Computed values

## AgAuO2 (space group P2_1/c)
r²SCAN results
volume: 14.4 Å³ per atom